Calculated properties

crystal; space group; functional; polycrystalline longitudinal sound velocity [km/s]; transverse wave speed c_T in a polycrystalline solid [km/s]; Debye temperature derived from elastic moduli [K]
intermetallic Nb₁₅Al; Pm-3m; MACE-MPA-0 (machine-learned potential); 4.809; 1.512; 195.3